Relaxed structures from a DFT study of interstitial H near the interface of amorphous SiO2 on β-Ga2O3(-201)

They can include metastable forms and reference structures, such as a clean host or a free molecule. Learned potentials proposed many of the starting structures, and made any amorphous part.

A periodic cell (Ga60HO156Si33, charge -1), relaxed in r2SCAN:
250
Lattice="10.5862 0 0 0.3246 10.5813 0 0 0 27.0751" pbc="T T T"
Ga 4.126 6.854 0.326
Ga 8.022 0.581 0.37
Ga 10.277 2.878 0.656
Ga 1.77 4.764 0.66
O 3.527 5.149 0.73
O 9.812 1.088 0.822
O 5.884 7.195 0.83
O 8.075 9.387 0.886
O 8.994 6.536 1.018
O 1.444 3.026 1.096
O 2.086 0.323 1.224
Ga 6.396 8.852 1.34
O 10.777 8.885 1.262
O 6.95 1.625 1.37
O 4.104 2.375 1.439
O 6.316 4.457 1.428
O 3.05 8.001 1.405
O 5.141 10.114 1.524
O 9.074 3.846 1.558
O 0.858 5.977 1.673
Ga 4.563 4.091 2.152
Ga 0.171 0.081 2.296
Ga 5.32 1.216 2.335
Ga 7.441 3.21 2.286
Ga 6.618 6.099 2.272
Ga 9.046 8.476 2.296
Ga 2.486 2.108 2.413
Ga 1.473 7.547 2.448
Ga 3.54 9.615 2.444
Ga 9.714 5.465 2.517
O 7.21 8.014 2.971
O 4.951 5.81 3.113
O 0.793 1.546 3.305
O 1.72 9.325 3.339
O 9.536 10.074 3.266
O 5.787 2.79 3.396
O 2.998 3.702 3.377
O 8.019 5.396 3.382
O 10.084 7.309 3.409
O 3.497 0.758 3.465
O 6.391 0.081 3.629
O 8.539 2.284 3.657
O 0.152 4.379 3.718
O 4.55 8.565 3.706
O 2.299 6.549 3.818
Ga 8.035 0.617 4.195
Ga 10.23 2.697 4.218
Ga 1.859 4.816 4.245
Ga 4.042 6.883 4.243
Ga 6.22 9.041 4.284
H 6.116 4.75 4.615
Ga 5.684 3.222 5.226
Ga 7.617 5.155 5.237
Ga 1.564 9.407 5.241
Ga 3.484 0.965 5.318
Ga 9.914 7.257 5.288
O 5.155 1.488 5.872
O 9.377 5.599 5.873
O 1.006 7.763 5.867
O 3.236 9.864 5.855
O 0.079 0.025 6.025
O 7.394 3.445 6.006
O 8.742 8.49 6.002
O 7.915 0.671 6.072
O 2.291 2.137 6.093
O 10.148 2.795 6.089
O 1.665 4.919 6.103
O 6.601 6.474 6.111
O 3.855 7.033 6.093
O 6.022 9.195 6.1
O 4.405 4.245 6.161
Ga 9.414 10.008 7.022
Ga 6.113 0.389 7.107
Ga 0.739 1.551 7.074
Ga 2.893 3.667 7.148
Ga 10.484 4.545 7.082
Ga 5.058 5.798 7.106
Ga 2.081 6.665 7.077
Ga 7.213 7.938 7.137
Ga 4.245 8.813 7.118
Ga 8.35 2.416 7.161
O 9.536 1.195 8.105
O 3.262 5.444 8.141
O 0.526 6.078 8.12
O 5.423 7.572 8.123
O 2.68 8.212 8.101
O 7.622 9.668 8.093
O 4.871 10.374 8.122
O 1.126 3.32 8.163
O 6.814 1.822 8.276
O 9.014 3.921 8.27
O 10.409 8.96 8.282
O 1.712 0.499 8.351
O 3.924 2.622 8.428
O 6.104 4.725 8.352
O 8.248 6.826 8.351
Ga 9.948 7.277 8.837
Ga 7.796 5.135 8.905
Ga 1.519 9.399 8.863
Ga 3.394 0.947 8.99
Ga 5.618 3.055 8.97
Ga 9.342 1.356 9.934
Ga 7.408 9.848 9.941
Ga 0.944 3.442 10.023
Ga 3.122 5.542 9.98
Ga 5.256 7.692 9.968
O 6.972 8.126 10.447
O 9.127 10.275 10.441
O 4.808 5.993 10.502
O 0.399 1.797 10.608
O 2.614 3.904 10.642
O 9.822 7.324 10.699
O 4.171 8.941 10.7
O 1.312 9.444 10.704
O 3.142 1.156 10.809
O 5.602 3.245 10.843
O 7.655 5.208 10.798
O 2.023 6.788 10.777
O 5.962 0.372 10.852
O 10.362 4.589 10.953
O 8.308 2.304 11.278
Ga 7.979 7.049 11.602
Ga 10.213 9.186 11.605
Ga 0.493 6.194 11.699
Ga 5.745 4.935 11.797
Ga 2.683 8.387 11.755
Ga 1.483 0.712 11.908
Ga 6.409 1.856 11.99
Ga 3.545 2.809 12.005
Ga 8.772 4.149 11.989
Ga 4.655 10.465 11.972
O 8.659 8.648 12.492
O 10.379 0.174 12.661
O 6.376 6.478 12.652
O 2.928 10.016 12.713
O 4.752 1.6 12.813
O 0.7 7.869 12.838
Ga 9.119 1.419 12.91
O 1.932 2.316 12.946
O 4.209 4.423 12.852
O 1.413 5.178 13.038
O 8.97 5.959 12.958
O 3.646 7.302 13.018
O 6.972 3.696 13.182
O 5.687 9.39 13.21
O 7.478 0.76 13.363
O 9.678 3.112 13.363
Ga 7.472 9.526 13.534
Ga 3.102 5.689 13.571
Ga 0.839 3.547 13.734
Ga 5.385 7.644 13.72
Si 8.399 6.59 14.421
Si 0.549 7.894 14.466
O 7.373 7.866 14.546
Si 6.977 3.882 14.83
O 0.862 9.396 14.942
O 1.655 6.886 15.085
O 9.767 7.237 15.054
O 7.782 5.269 15.175
O 4.823 7.241 15.408
O 7.647 2.568 15.532
O 5.488 3.976 15.511
O 0.732 4.195 15.456
O 9.231 0.387 15.622
O 3.134 5.162 15.648
Si 1.497 5.506 15.945
Si 0.467 10.451 16.087
O 1.113 1.164 16.293
Si 8.081 1.273 16.381
O 3.214 2.795 16.434
Si 4.162 4.099 16.401
Si 4.835 8.046 16.759
O 3.893 9.393 16.834
O 6.823 0.37 16.882
O 6.359 8.495 17.162
Si 2.083 2.022 17.296
O 0.949 5.935 17.382
O 0.504 9.561 17.429
O 8.876 1.714 17.712
O 4.458 4.581 17.929
O 4.217 7.158 17.99
Si 6.728 9.817 17.999
O 2.97 1.063 18.224
O 8.054 4.144 18.16
O 1.26 2.969 18.332
Si 3.788 10.126 18.288
Si 10.736 6.282 18.744
O 9.114 6.432 18.665
Si 4.842 5.919 18.798
O 6.445 6.141 18.788
O 5.342 10.165 18.827
Si 8.405 2.731 18.854
Si 0.986 9.214 18.931
O 7.981 9.561 19.009
Si 7.87 5.473 19.07
O 2.576 9.431 19.141
O 0.716 7.671 19.293
O 7.034 2.204 19.554
Si 0.575 3.463 19.728
O 0.493 5.076 19.747
O 10.553 10.121 19.824
O 9.668 2.848 19.851
O 4.282 5.905 20.316
Si 9.004 9.822 20.251
O 7.873 4.989 20.614
O 8.124 0.484 21.096
Si 6.94 1.564 21.053
O 1.348 3.078 21.069
O 5.51 0.859 21.309
O 9.095 8.576 21.284
O 3.325 10.28 21.702
Si 4.378 5.601 21.924
Si 7.288 4.37 21.999
Si 4.125 0.832 22.148
O 3.538 2.316 22.066
O 7.322 2.751 22.073
O 5.721 4.728 22.144
Si 2.331 3.342 22.319
O 3.018 4.805 22.325
O 0.889 8.796 22.502
Si 9.826 8.674 22.74
Si 2.165 9.784 22.796
O 4.509 6.886 22.899
O 8.263 4.945 23.137
O 1.191 0.599 23.254
O 9.318 7.364 23.543
O 9.297 10.029 23.47
O 4.472 0.589 23.707
O 1.513 3.085 23.717
O 3.054 9.202 24.007
Si 8.27 6.24 24.11
O 6.732 6.659 24.231
Si 0.958 1.709 24.389
Si 5.226 7.222 24.356
O 5.551 8.815 24.524
Si 4.397 9.911 24.627
O 9.966 1.598 24.744
Si 9.027 0.241 24.882
O 7.706 0.717 25.642
O 8.735 5.803 25.571
O 4.291 6.774 25.572
O 1.727 1.392 25.787
O 9.955 9.677 25.875
O 4.109 10.422 26.132
O 0.256 7.22 26.281
O 1.822 9.357 26.329
Si 2.287 0.142 26.679
O 10.72 4.625 26.683
Si 9.805 6.033 26.742
Si 0.389 8.766 26.692

A periodic cell (Ga60HO156Si33, charge -1), relaxed in r2SCAN:
250
Lattice="10.5862 0 0 0.3246 10.5813 0 0 0 27.0751" pbc="T T T"
Ga 4.092 6.835 0.311
Ga 8.016 0.595 0.404
Ga 10.309 2.836 0.621
Ga 1.801 4.719 0.657
O 9.826 1.056 0.822
O 3.549 5.136 0.801
O 5.835 7.164 0.849
O 8.072 9.382 0.864
O 9.001 6.496 1.004
O 1.471 2.982 1.085
O 2.103 0.303 1.222
O 10.777 8.886 1.234
Ga 6.393 8.827 1.302
O 6.972 1.642 1.438
O 6.283 4.442 1.402
O 3.031 7.979 1.399
O 4.139 2.349 1.483
O 9.108 3.816 1.503
O 5.152 10.096 1.532
O 0.873 5.929 1.641
Ga 4.58 4.064 2.209
Ga 9.066 8.432 2.242
Ga 0.178 0.046 2.299
Ga 7.477 3.272 2.338
Ga 6.604 6.068 2.265
Ga 5.349 1.199 2.364
Ga 2.499 2.072 2.417
Ga 3.544 9.579 2.441
Ga 9.726 5.415 2.487
Ga 1.456 7.504 2.46
O 7.212 7.972 2.9
O 0.809 1.514 3.309
O 7.95 5.111 3.332
O 10.166 7.277 3.318
O 1.725 9.303 3.337
O 9.538 10.02 3.265
O 2.991 3.67 3.387
O 5.115 5.668 3.367
O 3.515 0.723 3.472
O 5.802 2.864 3.465
O 6.399 0.06 3.643
O 8.57 2.241 3.647
O 0.15 4.359 3.72
O 4.572 8.506 3.681
O 2.354 6.503 3.788
Ga 8.06 0.582 4.191
Ga 10.247 2.668 4.218
Ga 1.856 4.8 4.248
Ga 4.076 6.839 4.276
Ga 6.238 8.996 4.257
H 8.235 6.966 4.653
Ga 7.833 5.372 5.237
Ga 9.775 7.279 5.238
Ga 1.519 9.367 5.242
Ga 3.44 0.915 5.317
Ga 5.654 3.106 5.278
O 0.938 7.726 5.831
O 3.206 9.819 5.846
O 5.12 1.422 5.878
O 7.33 3.639 5.852
O 0.075 0.028 6.029
O 9.543 5.558 5.988
O 7.895 0.748 6.063
O 2.286 2.126 6.092
O 10.121 2.777 6.088
O 4.458 4.247 6.089
O 1.716 4.892 6.112
O 6.535 6.393 6.122
O 3.833 7.028 6.111
O 8.772 8.586 6.148
O 6.029 9.162 6.08
Ga 8.307 2.495 7.045
Ga 2.053 6.669 7.05
Ga 6.11 0.372 7.126
Ga 0.723 1.541 7.077
Ga 2.923 3.661 7.112
Ga 5.043 5.784 7.135
Ga 7.205 7.936 7.122
Ga 4.234 8.795 7.113
Ga 9.415 10.075 7.094
Ga 10.538 4.518 7.158
O 9.505 1.215 8.091
O 3.289 5.417 8.122
O 5.433 7.582 8.123
O 2.671 8.196 8.101
O 7.584 9.713 8.127
O 4.847 10.369 8.106
O 6.79 1.898 8.176
O 1.125 3.3 8.174
O 8.973 3.9 8.249
O 0.582 6.065 8.195
O 8.247 6.824 8.336
O 10.419 8.978 8.331
O 1.705 0.496 8.354
O 3.925 2.622 8.403
O 6.09 4.728 8.376
Ga 9.956 7.278 8.816
Ga 7.789 5.138 8.902
Ga 1.534 9.392 8.88
Ga 3.386 0.95 8.982
Ga 5.607 3.063 8.985
Ga 9.33 1.378 9.915
Ga 0.955 3.436 10.04
Ga 3.119 5.553 9.96
Ga 5.261 7.706 9.967
Ga 7.408 9.857 9.972
O 4.801 6.008 10.499
O 6.975 8.131 10.454
O 9.126 10.299 10.457
O 0.391 1.796 10.608
O 2.624 3.913 10.632
O 9.82 7.327 10.69
O 4.175 8.955 10.699
O 1.327 9.456 10.721
O 5.958 0.402 10.849
O 3.144 1.168 10.802
O 7.654 5.213 10.795
O 2.035 6.798 10.778
O 5.589 3.251 10.85
O 10.362 4.592 10.942
O 8.303 2.318 11.269
Ga 7.988 7.051 11.599
Ga 10.218 9.193 11.601
Ga 0.497 6.202 11.681
Ga 5.736 4.95 11.792
Ga 2.692 8.395 11.761
Ga 1.485 0.711 11.906
Ga 6.409 1.873 12.011
Ga 3.548 2.819 12.004
Ga 8.773 4.155 11.982
Ga 4.659 10.477 11.975
O 8.666 8.652 12.492
O 10.386 0.175 12.67
O 6.379 6.481 12.65
O 2.94 10.027 12.719
O 4.747 1.609 12.822
O 0.702 7.869 12.834
Ga 9.124 1.423 12.89
O 1.93 2.324 12.933
O 4.207 4.434 12.852
O 1.412 5.181 13.025
O 8.969 5.958 12.954
O 3.651 7.311 13.021
O 6.968 3.687 13.182
O 5.698 9.395 13.204
O 7.485 0.765 13.358
O 9.678 3.115 13.353
Ga 7.482 9.53 13.536
Ga 3.096 5.699 13.569
Ga 0.837 3.552 13.725
Ga 5.392 7.649 13.719
Si 8.4 6.587 14.419
Si 0.549 7.888 14.461
O 7.378 7.866 14.544
Si 6.978 3.876 14.83
O 0.865 9.387 14.943
O 1.658 6.877 15.075
O 9.77 7.23 15.051
O 7.781 5.266 15.17
O 0.734 4.193 15.449
O 4.828 7.235 15.404
O 7.649 2.564 15.533
O 5.489 3.97 15.511
O 9.231 0.377 15.624
O 3.135 5.16 15.652
Si 1.499 5.502 15.943
Si 0.468 10.442 16.086
O 1.115 1.156 16.291
Si 8.083 1.266 16.381
O 3.214 2.789 16.426
Si 4.162 4.093 16.4
Si 4.839 8.037 16.756
O 3.896 9.385 16.831
O 6.824 0.363 16.878
O 6.362 8.486 17.158
Si 2.086 2.014 17.29
O 0.949 5.932 17.378
O 0.506 9.553 17.428
O 8.878 1.706 17.713
O 4.459 4.571 17.929
O 4.22 7.148 17.986
Si 6.732 9.809 17.995
O 2.978 1.057 18.216
O 8.07 4.141 18.153
O 1.264 2.961 18.328
Si 3.792 10.119 18.284
Si 10.741 6.276 18.744
O 9.119 6.43 18.668
Si 4.845 5.909 18.795
O 6.448 6.13 18.781
O 5.346 10.155 18.824
Si 8.412 2.728 18.851
Si 0.989 9.208 18.93
O 7.985 9.55 19.003
Si 7.876 5.468 19.065
O 2.58 9.428 19.138
O 0.724 7.664 19.294
O 7.036 2.21 19.548
Si 0.583 3.454 19.725
O 0.499 5.068 19.744
O 10.555 10.111 19.825
O 9.675 2.84 19.85
Si 9.004 9.815 20.247
O 4.286 5.898 20.314
O 7.876 4.979 20.607
Si 6.937 1.563 21.044
O 8.12 0.482 21.082
O 1.362 3.065 21.062
O 5.502 0.864 21.291
O 9.088 8.577 21.289
O 3.314 10.279 21.702
Si 4.381 5.588 21.921
Si 7.292 4.362 21.993
Si 4.127 0.819 22.147
O 3.539 2.304 22.101
O 7.326 2.744 22.07
O 5.723 4.715 22.137
Si 2.33 3.334 22.324
O 3.019 4.796 22.322
O 0.872 8.801 22.519
Si 9.806 8.686 22.752
Si 2.159 9.78 22.802
O 4.519 6.871 22.9
O 8.265 4.947 23.127
O 1.194 0.595 23.269
O 9.271 10.047 23.468
O 9.288 7.378 23.555
O 4.507 0.546 23.693
O 1.502 3.085 23.718
O 3.061 9.186 23.998
Si 8.268 6.227 24.12
O 6.722 6.615 24.273
Si 0.956 1.709 24.397
Si 5.218 7.186 24.369
O 5.546 8.775 24.562
Si 4.404 9.887 24.625
O 9.966 1.597 24.759
Si 9.021 0.241 24.893
O 8.767 5.772 25.563
O 4.258 6.727 25.565
O 7.713 0.724 25.673
O 1.732 1.392 25.794
O 9.962 9.653 25.843
O 4.115 10.42 26.123
O 0.271 7.205 26.275
O 1.83 9.354 26.313
O 0.179 4.594 26.649
Si 2.294 0.134 26.677
Si 9.842 5.998 26.732
Si 0.397 8.756 26.672

A periodic cell (Ga60HO156Si33, net moment 1 μB), relaxed in r2SCAN:
250
Lattice="10.5862 0 0 0.3246 10.5813 0 0 0 27.0751" pbc="T T T"
Ga 4.086 6.836 0.286
Ga 7.979 0.603 0.355
Ga 10.249 2.885 0.62
Ga 1.756 4.758 0.662
O 9.765 1.102 0.844
O 3.508 5.163 0.83
O 5.808 7.175 0.888
O 8.032 9.4 0.86
O 8.975 6.56 1.035
O 1.406 3.032 1.118
O 2.067 0.341 1.21
O 10.746 8.897 1.247
Ga 6.359 8.845 1.288
O 6.932 1.648 1.402
O 3.014 8.001 1.36
O 4.101 2.388 1.459
O 9.058 3.87 1.547
O 6.285 4.492 1.452
O 5.118 10.112 1.508
O 0.829 5.971 1.663
Ga 4.548 4.093 2.208
Ga 9.022 8.433 2.211
Ga 0.117 0.07 2.297
Ga 5.296 1.222 2.317
Ga 7.429 3.251 2.287
Ga 6.568 6.118 2.332
Ga 2.459 2.09 2.395
Ga 1.477 7.533 2.415
Ga 3.496 9.615 2.39
Ga 9.694 5.445 2.508
O 7.188 8.009 2.963
O 0.773 1.516 3.318
O 1.683 9.311 3.323
O 9.474 10.023 3.282
O 3.474 0.743 3.448
O 5.777 2.883 3.444
O 2.982 3.664 3.398
O 7.959 5.331 3.445
O 5.067 5.681 3.39
O 10.061 7.274 3.386
O 6.324 0.124 3.628
O 8.527 2.305 3.642
O 10.714 4.386 3.739
O 4.484 8.537 3.665
O 2.301 6.52 3.791
Ga 7.994 0.648 4.138
Ga 10.227 2.684 4.213
Ga 1.854 4.791 4.246
Ga 6.128 9.063 4.224
Ga 4.026 6.864 4.275
H 8.549 8.907 5.098
Ga 10.103 7.163 5.227
Ga 1.552 9.432 5.226
Ga 3.418 0.942 5.292
Ga 5.593 3.081 5.254
Ga 7.772 5.225 5.289
O 3.232 9.841 5.849
O 5.103 1.404 5.868
O 7.285 3.548 5.862
O 9.47 5.614 5.916
O 1.084 7.765 5.879
O 8.836 8.459 5.909
O 0.067 0.038 6.036
O 7.904 0.675 6.039
O 6.592 6.416 6.044
O 2.267 2.149 6.075
O 10.095 2.801 6.087
O 4.437 4.252 6.076
O 1.684 4.909 6.11
O 3.863 7.026 6.12
O 6.064 9.15 6.07
Ga 6.108 0.357 7.108
Ga 0.731 1.564 7.091
Ga 8.304 2.476 7.082
Ga 2.91 3.657 7.13
Ga 10.525 4.522 7.139
Ga 5.054 5.768 7.106
Ga 2.111 6.65 7.118
Ga 4.221 8.803 7.132
Ga 9.435 10.126 7.134
Ga 7.123 7.899 7.18
O 9.509 1.232 8.109
O 3.289 5.399 8.134
O 0.551 6.07 8.144
O 5.432 7.544 8.118
O 2.696 8.191 8.137
O 7.657 9.642 8.058
O 4.884 10.341 8.121
O 6.794 1.859 8.171
O 1.12 3.301 8.172
O 8.961 3.942 8.193
O 10.426 8.934 8.233
O 1.724 0.481 8.329
O 6.11 4.712 8.325
O 8.27 6.817 8.266
O 3.938 2.6 8.383
Ga 9.956 7.268 8.848
Ga 7.785 5.151 8.921
Ga 1.524 9.39 8.873
Ga 3.402 0.932 8.991
Ga 5.615 3.053 8.981
Ga 7.429 9.823 9.948
Ga 9.339 1.364 9.961
Ga 3.127 5.523 9.992
Ga 5.258 7.673 9.99
Ga 0.956 3.425 10.053
O 6.996 8.089 10.389
O 9.158 10.249 10.388
O 4.823 5.964 10.482
O 0.419 1.77 10.597
O 2.637 3.875 10.629
O 9.817 7.311 10.695
O 4.175 8.93 10.693
O 1.31 9.427 10.704
O 5.976 0.369 10.817
O 3.153 1.145 10.804
O 5.621 3.238 10.838
O 7.664 5.21 10.795
O 2.022 6.774 10.765
O 10.357 4.576 10.946
O 8.311 2.295 11.295
Ga 7.975 7.046 11.616
Ga 10.214 9.181 11.613
Ga 0.495 6.182 11.703
Ga 5.744 4.923 11.819
Ga 2.682 8.374 11.755
Ga 1.485 0.704 11.919
Ga 6.423 1.838 11.983
Ga 3.548 2.802 12.027
Ga 8.77 4.145 12.008
Ga 4.657 10.457 11.967
O 8.636 8.663 12.463
O 6.366 6.49 12.63
O 10.372 0.17 12.655
O 2.932 10.006 12.707
O 4.765 1.588 12.802
O 0.694 7.866 12.835
O 1.932 2.308 12.947
O 4.204 4.421 12.856
Ga 9.122 1.414 12.967
O 1.423 5.161 13.027
O 8.97 5.962 12.962
O 3.649 7.287 13.001
O 6.977 3.713 13.181
O 5.695 9.382 13.188
O 7.472 0.754 13.365
O 9.687 3.11 13.375
Ga 3.099 5.689 13.602
Ga 7.473 9.521 13.556
Ga 5.378 7.645 13.718
Ga 0.848 3.543 13.754
Si 8.411 6.589 14.436
Si 0.557 7.896 14.469
O 7.378 7.86 14.54
Si 6.982 3.886 14.837
O 0.871 9.396 14.943
O 1.664 6.874 15.067
O 9.775 7.244 15.058
O 7.792 5.27 15.182
O 4.812 7.246 15.398
O 7.652 2.566 15.521
O 5.493 3.984 15.508
O 0.737 4.201 15.465
O 9.244 0.401 15.605
O 3.138 5.165 15.656
Si 1.501 5.511 15.959
Si 0.476 10.455 16.088
O 1.125 1.167 16.284
Si 8.089 1.276 16.381
O 3.224 2.793 16.42
Si 4.169 4.098 16.407
Si 4.831 8.047 16.755
O 3.885 9.392 16.832
O 6.835 0.366 16.872
O 6.357 8.496 17.143
Si 2.094 2.025 17.29
O 0.949 5.959 17.383
O 0.501 9.57 17.431
O 8.89 1.722 17.704
O 4.464 4.577 17.933
O 4.22 7.153 17.982
Si 6.731 9.813 17.99
O 2.981 1.069 18.219
O 8.08 4.155 18.16
O 1.27 2.98 18.316
Si 3.789 10.129 18.286
O 9.12 6.444 18.68
Si 8.425 2.739 18.85
Si 4.848 5.919 18.798
O 6.45 6.14 18.785
Si 10.741 6.293 18.756
O 5.345 10.16 18.817
Si 0.983 9.226 18.937
O 7.982 9.553 18.997
Si 7.878 5.479 19.076
O 2.574 9.445 19.142
O 0.722 7.682 19.304
O 7.048 2.216 19.538
Si 0.594 3.466 19.72
O 0.506 5.079 19.747
O 9.688 2.847 19.85
O 10.543 10.127 19.828
Si 8.992 9.821 20.248
O 4.283 5.911 20.314
O 7.875 4.992 20.619
Si 6.925 1.575 21.034
O 1.39 3.068 21.045
O 8.091 0.476 21.091
O 5.473 0.903 21.261
O 9.085 8.576 21.284
O 3.297 10.312 21.707
Si 4.373 5.609 21.922
Si 7.282 4.372 22
O 7.311 2.754 22.065
O 5.717 4.74 22.15
Si 4.124 0.839 22.151
O 3.532 2.322 22.175
Si 2.321 3.358 22.33
O 3.01 4.819 22.328
O 0.87 8.815 22.516
Si 9.808 8.681 22.74
Si 2.149 9.802 22.802
O 4.501 6.899 22.898
O 8.256 4.942 23.147
O 1.176 0.609 23.288
O 9.264 10.034 23.468
O 9.303 7.372 23.552
O 4.55 0.521 23.676
O 1.451 3.12 23.705
O 3.051 9.207 24
Si 8.256 6.243 24.109
O 6.717 6.656 24.232
Si 0.91 1.745 24.383
Si 5.204 7.191 24.365
O 5.51 8.771 24.649
Si 4.39 9.906 24.63
O 9.917 1.622 24.733
Si 8.985 0.262 24.868
O 7.664 0.739 25.635
O 8.71 5.821 25.585
O 4.263 6.671 25.557
O 1.661 1.45 25.804
O 9.914 9.707 25.878
O 4.07 10.491 26.106
O 0.234 7.242 26.282
O 1.791 9.395 26.311
Si 2.249 0.187 26.654
O 10.704 4.638 26.679
Si 9.791 6.051 26.74
Si 0.361 8.794 26.67
